Relaxed structures from a DFT study of Ir on Si's site at the perfect 60° dislocation in Si (Fd-3m)

They can include metastable forms and reference structures, such as a clean host or a free molecule. Learned potentials proposed many of the starting structures, and made any amorphous part.

The defect in the dipole's cell (IrSi575, charge -1), relaxed in r2SCAN:
576
Lattice="18.2425 -18.9558 -1.0481 21.6862 18.9558 0.6063 0 0 15.3992" pbc="T T T"
Si 17.628 -2.762 -0.055
Si 23.825 -0.397 -0.144
Si 25.94 0.485 -0.12
Si 19.813 -16.202 -0.002
Si 22.102 -15.403 0.015
Si 15.478 -3.601 0.007
Si 22.112 -3.557 -0.023
Si 24.319 -2.732 0.004
Si 15.448 -15.435 0.054
Si 15.624 -13.084 0.118
Si 22.271 -13.034 0.066
Si 17.832 -12.254 0.078
Si 24.546 -12.27 0.111
Si 17.885 -9.894 0.099
Si 24.594 -9.874 0.111
Si 20.097 -9.087 0.079
Si 13.493 -6.842 0.137
Si 20.048 -6.723 0.051
Si 26.843 -6.643 0.132
Si 15.636 -5.956 0.083
Si 22.259 -5.924 0.055
Si 11.298 -3.182 0.139
Si 13.523 -9.162 0.161
Si 26.85 -9.071 0.173
Si 29.095 -5.748 0.198
Si 29.095 -3.29 0.16
Si 11.322 -9.9 0.321
Si 10.894 -0.933 0.33
Si 31.534 -2.622 0.353
Si 32.2 -0.306 0.424
Si 9.124 -6.151 0.469
Si 38.787 -0.426 0.501
Si 34.476 0.406 0.501
Si 6.911 -6.799 0.59
Si 9.143 -3.864 0.579
Si 30.456 3.864 0.564
Si 4.991 -2.75 0.747
Si 34.902 2.745 0.708
Si 32.992 6.746 0.853
Si 5.434 -0.414 0.961
Si 7.71 0.308 1.034
Si 1.139 0.41 0.964
Si 30.775 6.11 0.955
Si 8.401 2.618 1.131
Si 28.594 9.849 1.113
Si 26.481 6.727 1.246
Si 10.845 3.289 1.345
Si 10.843 5.744 1.301
Si 13.088 9.062 1.323
Si 26.415 9.063 1.277
Si 24.307 13.058 1.341
Si 29.082 0.719 1.442
Si 17.686 5.91 1.443
Si 24.318 5.919 1.413
Si 13.097 6.635 1.368
Si 19.899 6.705 1.441
Si 19.843 9.069 1.406
Si 15.345 9.863 1.38
Si 22.055 9.87 1.377
Si 22.099 12.23 1.393
Si 15.389 12.259 1.374
Si 17.664 13.021 1.412
Si 24.459 15.411 1.411
Si 15.633 2.725 1.506
Si 17.844 3.545 1.529
Si 24.53 3.568 1.468
Si 17.828 15.39 1.456
Si 20.115 16.186 1.469
Si 22.364 2.751 1.558
Si 13.978 -0.459 1.679
Si 20.539 -0.413 1.749
Si 16.117 0.387 1.674
Si 28.491 2.894 1.685
Si 27.107 -0.369 1.824
Si 22.713 0.404 1.765
Si 16.503 -16.238 1.947
Si 18.744 -15.403 1.933
Si 18.758 -3.57 1.886
Si 14.376 -2.811 1.926
Si 20.942 -2.761 1.88
Si 18.921 -13.044 1.991
Si 14.556 -12.271 2.048
Si 21.161 -12.243 1.991
Si 21.213 -9.877 2.004
Si 16.785 -9.104 2.028
Si 23.45 -9.089 2.026
Si 16.734 -6.749 2.008
Si 23.41 -6.713 1.992
Si 18.919 -5.931 1.968
Si 25.642 -5.904 2.036
Si 12.364 -3.912 2.042
Si 25.525 -3.528 1.962
Si 27.76 -2.655 2.031
Si 14.598 -9.932 2.081
Si 27.975 -9.919 2.117
Si 30.228 -6.615 2.146
Si 12.43 -6.195 2.114
Si 32.519 -5.877 2.247
Si 10.225 -9.174 2.287
Si 32.641 -3.489 2.279
Si 34.987 -2.76 2.342
Si 31.237 0.648 2.33
Si 10.225 -6.873 2.354
Si 35.488 -0.426 2.42
Si 37.76 0.378 2.443
Si 5.865 -5.971 2.537
Si 8.124 -2.956 2.54
Si 31.496 2.979 2.544
Si 5.938 -3.643 2.639
Si 33.777 3.627 2.585
Si 34.031 5.94 2.747
Si 10.846 -0.9 2.775
Si 2.187 -0.401 2.888
Si 4.476 0.403 2.929
Si 29.697 6.807 2.943
Si 8.567 -0.673 2.955
Si 4.952 2.741 2.986
Si 29.687 9.113 3.012
Si 7.299 3.464 3.057
Si 7.42 5.856 3.093
Si 27.529 6.035 3.222
Si 9.71 6.599 3.202
Si 11.964 9.905 3.229
Si 25.325 9.903 3.195
Si 25.35 12.236 3.243
Si 12.155 2.624 3.327
Si 14.29 5.877 3.314
Si 23.201 6.721 3.324
Si 16.485 9.07 3.314
Si 23.144 9.074 3.296
Si 18.725 9.857 3.329
Si 18.774 12.226 3.334
Si 21.016 13.025 3.327
Si 14.403 3.493 3.394
Si 21.017 5.913 3.374
Si 16.526 6.69 3.353
Si 21.189 15.386 3.382
Si 23.433 16.217 3.362
Si 12.691 0.303 3.506
Si 19.011 2.75 3.476
Si 25.505 2.777 3.477
Si 21.2 3.554 3.457
Si 17.224 -0.423 3.643
Si 19.386 0.4 3.644
Si 27.572 3.727 3.572
Si 23.903 -0.402 3.722
Si 26.064 0.469 3.748
Si 19.819 -16.202 3.843
Si 15.401 -15.432 3.849
Si 22.103 -3.562 3.828
Si 17.636 -2.768 3.801
Si 22.101 -15.398 3.861
Si 15.616 -13.081 3.95
Si 22.269 -13.032 3.914
Si 17.829 -12.258 3.922
Si 17.88 -9.896 3.945
Si 20.093 -9.091 3.926
Si 20.045 -6.725 3.899
Si 15.637 -5.96 3.938
Si 22.257 -5.929 3.904
Si 15.489 -3.604 3.852
Si 11.222 -3.002 3.852
Si 24.316 -2.749 3.858
Si 24.543 -12.269 3.958
Si 24.591 -9.877 3.959
Si 13.534 -9.188 4.041
Si 26.848 -9.079 4.024
Si 13.508 -6.877 4.041
Si 26.836 -6.655 3.983
Si 29.089 -5.766 4.047
Si 29.075 -3.319 4.004
Si 11.327 -9.911 4.18
Si 31.51 -2.65 4.192
Si 9.135 -6.101 4.308
Si 32.123 -0.328 4.252
Si 34.43 0.406 4.332
Si 6.921 -6.762 4.432
Si 9.136 -3.802 4.404
Si 38.801 -0.435 4.353
Si 34.828 2.753 4.472
Si 5.015 -2.752 4.613
Si 30.753 3.769 4.683
Si 32.997 6.736 4.712
Si 1.131 0.411 4.808
Si 30.783 6.069 4.831
Si 5.532 -0.426 4.852
Si 7.877 0.287 4.972
Si 8.433 2.624 4.992
Si 28.596 9.885 4.963
Si 26.423 6.859 5.115
Si 26.389 9.168 5.119
Si 10.861 3.298 5.205
Si 10.85 5.748 5.156
Si 13.102 6.636 5.22
Si 13.091 9.062 5.175
Si 15.349 9.859 5.232
Si 22.054 9.874 5.227
Si 22.099 12.235 5.245
Si 15.394 12.251 5.226
Si 24.311 13.057 5.192
Si 17.679 5.909 5.295
Si 24.295 5.939 5.253
Si 19.892 6.705 5.293
Si 19.841 9.07 5.256
Si 17.669 13.013 5.263
Si 17.836 15.379 5.306
Si 24.472 15.412 5.269
Si 20.119 16.18 5.317
Si 15.621 2.726 5.354
Si 22.281 2.75 5.422
Si 28.719 2.975 5.421
Si 17.838 3.541 5.38
Si 24.42 3.581 5.385
Si 13.847 -0.502 5.502
Si 16.014 0.377 5.51
Si 20.545 -0.417 5.583
Si 22.705 0.408 5.589
Si 18.76 -3.573 5.741
Si 20.942 -2.764 5.733
Si 27.235 -0.326 5.726
Si 16.481 -16.231 5.757
Si 18.732 -15.405 5.763
Si 18.919 -13.045 5.837
Si 21.16 -12.244 5.841
Si 23.413 -6.708 5.844
Si 18.927 -5.932 5.82
Si 12.293 -3.738 5.807
Si 25.537 -3.511 5.815
Si 14.38 -2.811 5.764
Si 14.587 -12.277 5.903
Si 14.625 -9.951 5.942
Si 21.213 -9.875 5.853
Si 16.797 -9.098 5.879
Si 23.452 -9.088 5.876
Si 16.744 -6.743 5.859
Si 12.386 -6.064 5.931
Si 25.648 -5.893 5.888
Si 27.784 -2.642 5.884
Si 27.975 -9.918 5.969
Si 30.229 -6.615 5.999
Si 10.237 -9.145 6.13
Si 32.521 -5.878 6.095
Si 32.641 -3.491 6.123
Si 10.221 -6.843 6.195
Si 34.988 -2.759 6.183
Si 35.482 -0.424 6.247
Si 31.375 0.647 6.229
Si 37.758 0.381 6.279
Si 5.883 -5.961 6.396
Si 8.187 -2.951 6.413
Si 29.095 0.862 6.435
Si 5.983 -3.631 6.504
Si 31.81 2.94 6.539
Si 33.995 3.624 6.488
Si 34.066 5.95 6.602
Si 2.162 -0.402 6.724
Si 4.433 0.414 6.741
Si 4.947 2.745 6.829
Si 29.706 6.851 6.787
Si 8.77 -0.727 6.912
Si 7.297 3.477 6.899
Si 7.417 5.864 6.939
Si 29.698 9.15 6.856
Si 27.498 6.194 7.047
Si 9.708 6.604 7.052
Si 23.142 9.084 7.15
Si 11.964 9.906 7.081
Si 25.318 9.928 7.071
Si 25.358 12.258 7.104
Si 12.16 2.595 7.188
Si 27.557 3.915 7.156
Si 14.289 5.871 7.17
Si 21.015 5.917 7.227
Si 16.525 6.687 7.209
Si 23.2 6.729 7.181
Si 16.485 9.068 7.168
Si 18.725 9.854 7.184
Si 18.772 12.224 7.189
Si 21.013 13.022 7.181
Si 21.181 15.383 7.235
Si 23.421 16.212 7.21
Si 18.994 2.748 7.337
Si 25.557 2.798 7.301
Si 14.405 3.486 7.252
Si 21.173 3.557 7.335
Si 12.756 0.28 7.431
Si 17.224 -0.418 7.462
Si 19.4 0.401 7.48
Si 17.629 -2.761 7.647
Si 23.826 -0.396 7.553
Si 25.966 0.449 7.561
Si 19.804 -16.203 7.687
Si 15.501 -15.435 7.725
Si 22.095 -15.404 7.71
Si 15.48 -3.596 7.708
Si 22.109 -3.557 7.68
Si 24.317 -2.735 7.706
Si 15.636 -13.082 7.812
Si 22.268 -13.036 7.765
Si 17.84 -12.251 7.774
Si 24.544 -12.272 7.811
Si 17.889 -9.891 7.797
Si 24.592 -9.876 7.812
Si 20.1 -9.085 7.779
Si 13.5 -6.831 7.837
Si 20.049 -6.721 7.752
Si 26.842 -6.647 7.834
Si 15.642 -5.949 7.783
Si 22.26 -5.923 7.756
Si 11.3 -3.177 7.839
Si 13.54 -9.149 7.861
Si 26.849 -9.074 7.875
Si 29.095 -5.755 7.9
Si 29.093 -3.3 7.861
Si 11.342 -9.879 8.025
Si 31.54 -2.642 8.046
Si 10.894 -0.929 8.03
Si 32.233 -0.339 8.142
Si 9.128 -6.141 8.171
Si 38.785 -0.424 8.213
Si 34.508 0.391 8.206
Si 6.915 -6.785 8.293
Si 9.145 -3.856 8.28
Si 4.989 -2.749 8.447
Si 34.98 2.725 8.363
Si 30.813 3.855 8.498
Si 33.028 6.772 8.553
Si 5.432 -0.413 8.662
Si 7.708 0.308 8.734
Si 1.138 0.408 8.67
Si 30.813 6.136 8.67
Si 8.399 2.618 8.832
Si 28.599 9.865 8.826
Si 29.053 0.923 8.869
Si 28.672 3.18 8.987
Si 10.845 3.29 9.047
Si 10.843 5.744 9.003
Si 26.418 6.868 9.005
Si 13.089 9.063 9.026
Si 26.387 9.171 8.992
Si 17.687 5.912 9.148
Si 24.297 5.94 9.108
Si 13.098 6.635 9.07
Si 19.844 9.07 9.111
Si 15.347 9.863 9.084
Si 22.056 9.873 9.086
Si 22.098 12.232 9.097
Si 15.39 12.259 9.082
Si 17.666 13.021 9.116
Si 24.308 13.053 9.054
Si 24.459 15.408 9.117
Si 15.636 2.728 9.215
Si 17.848 3.548 9.247
Si 24.464 3.586 9.225
Si 19.9 6.706 9.151
Si 17.827 15.391 9.162
Si 20.115 16.187 9.171
Si 22.316 2.755 9.274
Si 13.979 -0.456 9.381
Si 16.118 0.389 9.377
Si 20.554 -0.406 9.452
Si 27.194 -0.27 9.516
Si 22.733 0.415 9.475
Si 16.516 -16.239 9.646
Si 18.752 -15.401 9.631
Si 18.763 -3.563 9.588
Si 14.379 -2.806 9.628
Si 20.948 -2.755 9.584
Si 18.925 -13.04 9.691
Si 14.581 -12.258 9.747
Si 21.164 -12.237 9.691
Si 21.219 -9.868 9.704
Si 16.797 -9.095 9.728
Si 23.457 -9.076 9.726
Si 16.741 -6.741 9.709
Si 23.423 -6.695 9.693
Si 18.925 -5.924 9.67
Si 25.657 -5.874 9.736
Si 12.366 -3.905 9.743
Si 25.551 -3.486 9.663
Si 27.791 -2.59 9.727
Si 14.615 -9.922 9.782
Si 27.974 -9.918 9.82
Si 12.437 -6.187 9.815
Si 30.226 -6.61 9.853
Si 10.239 -9.158 9.988
Si 32.517 -5.87 9.955
Si 32.631 -3.479 9.993
Si 34.979 -2.756 10.047
Si 31.181 0.706 9.952
Si 10.232 -6.86 10.056
Si 5.864 -5.965 10.241
Si 8.124 -2.954 10.242
Si 35.466 -0.421 10.152
Si 37.748 0.382 10.156
Si 5.937 -3.639 10.34
Si 31.846 2.925 10.303
Si 34.025 3.619 10.298
Si 34.065 5.948 10.445
Si 10.846 -0.898 10.476
Si 2.187 -0.4 10.593
Si 4.475 0.403 10.631
Si 8.567 -0.672 10.655
Si 4.942 2.742 10.686
Si 29.724 6.825 10.652
Si 29.704 9.128 10.72
Si 7.293 3.464 10.757
Si 7.418 5.856 10.794
Si 27.617 3.831 10.905
Si 27.528 6.136 10.905
Si 9.708 6.6 10.903
Si 11.963 9.908 10.932
Si 12.154 2.624 11.029
Si 14.291 5.877 11.017
Si 23.213 6.721 11.047
Si 16.486 9.071 11.018
Si 23.147 9.074 11.005
Si 18.726 9.858 11.034
Si 25.328 9.904 10.953
Si 18.774 12.227 11.038
Si 25.352 12.237 10.967
Si 21.016 13.026 11.032
Si 14.402 3.494 11.098
Si 21.028 5.913 11.084
Si 16.527 6.69 11.058
Si 21.188 15.388 11.086
Si 23.433 16.216 11.068
Si 12.689 0.304 11.207
Si 19.031 2.754 11.196
Si 25.579 2.832 11.176
Si 21.227 3.558 11.204
Si 17.231 -0.419 11.343
Si 19.396 0.404 11.346
Si 23.964 -0.361 11.425
Si 22.125 -3.538 11.529
Si 17.639 -2.764 11.502
Si 26.135 0.536 11.46
Si 19.811 -16.198 11.551
Si 15.463 -15.434 11.579
Si 22.096 -15.395 11.565
Si 22.268 -13.029 11.615
Si 17.837 -12.251 11.624
Si 17.889 -9.889 11.648
Si 20.102 -9.08 11.628
Si 20.056 -6.713 11.599
Si 15.64 -5.956 11.638
Si 22.27 -5.909 11.605
Si 15.492 -3.6 11.553
Si 11.221 -3 11.553
Si 24.342 -2.713 11.56
Si 15.626 -13.077 11.656
Si 24.543 -12.265 11.659
Si 24.593 -9.87 11.66
Si 13.541 -9.185 11.74
Si 26.848 -9.069 11.724
Si 13.512 -6.874 11.742
Si 26.84 -6.64 11.684
Si 29.086 -5.745 11.75
Si 29.077 -3.288 11.712
Si 11.335 -9.91 11.878
Si 31.49 -2.612 11.897
Si 9.136 -6.1 12.009
Si 31.97 -0.254 11.963
Si 34.348 0.42 12.041
Si 6.921 -6.759 12.131
Si 9.136 -3.802 12.105
Si 38.797 -0.43 12.061
Si 34.921 2.737 12.226
Si 5.015 -2.751 12.315
Si 30.94 3.734 12.288
Si 33.006 6.736 12.405
Si 1.127 0.416 12.511
Si 30.799 6.051 12.537
Si 5.534 -0.426 12.553
Si 7.878 0.287 12.672
Si 8.43 2.624 12.692
Si 28.6 9.89 12.666
Si 28.772 3.369 12.795
Si 10.858 3.297 12.904
Si 10.849 5.748 12.856
Si 13.101 6.637 12.92
Si 26.5 6.774 12.917
Si 13.09 9.063 12.875
Si 26.422 9.1 12.852
Si 15.346 9.861 12.933
Si 22.057 9.871 12.936
Si 22.101 12.232 12.948
Si 15.392 12.255 12.93
Si 24.312 13.055 12.909
Si 17.684 5.907 12.997
Si 24.338 5.933 12.961
Si 19.899 6.702 13
Si 19.843 9.068 12.96
Si 17.666 13.017 12.965
Si 17.829 15.384 13.011
Si 24.473 15.411 12.977
Si 20.114 16.184 13.02
Si 15.624 2.726 13.056
Si 22.403 2.772 13.146
Si 17.842 3.54 13.087
Si 13.848 -0.502 13.201
Si 16.015 0.377 13.209
Si 24.583 3.595 13.165
Si 20.568 -0.403 13.278
Si 22.734 0.421 13.288
Si 18.768 -3.566 13.439
Si 20.951 -2.753 13.431
Si 16.486 -16.231 13.5
Si 18.735 -15.402 13.486
Si 18.92 -13.04 13.542
Si 21.163 -12.237 13.543
Si 23.429 -6.686 13.544
Si 18.932 -5.925 13.52
Si 12.293 -3.74 13.506
Si 25.573 -3.458 13.517
Si 14.38 -2.812 13.464
Si 27.307 -0.193 13.489
Si 14.589 -12.27 13.605
Si 14.628 -9.946 13.643
Si 21.22 -9.866 13.555
Si 16.8 -9.093 13.58
Si 23.46 -9.072 13.576
Si 16.748 -6.739 13.559
Si 12.385 -6.066 13.631
Si 25.666 -5.855 13.588
Si 27.818 -2.541 13.594
Si 27.975 -9.915 13.667
Si 30.226 -6.608 13.696
Si 10.234 -9.153 13.825
Si 32.515 -5.864 13.792
Si 32.629 -3.47 13.823
Si 10.222 -6.85 13.893
Si 34.978 -2.75 13.886
Si 35.445 -0.41 13.941
Si 37.737 0.386 13.977
Si 31.236 0.742 13.973
Si 5.883 -5.964 14.097
Si 8.187 -2.954 14.114
Si 5.983 -3.634 14.205
Si 34.011 3.642 14.192
Si 31.831 2.973 14.256
Si 34.068 5.962 14.304
Si 2.165 -0.397 14.421
Si 4.435 0.415 14.44
Si 28.985 1.179 14.417
Si 4.947 2.747 14.529
Si 29.668 6.84 14.476
Si 29.699 9.138 14.546
Si 8.77 -0.729 14.612
Si 7.297 3.479 14.598
Si 7.418 5.866 14.638
Si 27.591 5.817 14.761
Si 9.708 6.606 14.75
Si 11.963 9.91 14.779
Si 25.34 9.891 14.782
Si 25.368 12.231 14.81
Si 12.157 2.593 14.886
Si 14.4 3.483 14.948
Ir 28.135 3.547 14.931
Si 14.288 5.869 14.867
Si 21.033 5.912 14.927
Si 16.523 6.686 14.906
Si 23.222 6.717 14.884
Si 16.483 9.066 14.866
Si 23.153 9.071 14.85
Si 18.722 9.855 14.881
Si 18.771 12.223 14.887
Si 21.011 13.022 14.88
Si 21.181 15.383 14.932
Si 23.419 16.219 14.908
Si 19.021 2.749 15.03
Si 21.211 3.552 15.027
Si 12.755 0.277 15.129
Si 25.896 2.887 15.061
Si 17.227 -0.418 15.157
Si 19.404 0.4 15.172
